Simulation summary

HSE06 gives Ag5Eu4Sr [No. 123] a mean atomic volume of 30.0 A^3/atom. HSE06 predicts that chalcopyrite magnesium germanium phosphide (+3% (001) biaxial strain) has a mean atomic volume of 22.3 A^3/atom. HISS gives Ta6Pt7 [R-3m] a mean atomic volume of 16.3 A^3/atom. PET-OMAD-S (machine-learned potential) predicts that CdPd6Sb [No. 123] has a mean atomic volume of 15.6 A^3/atom.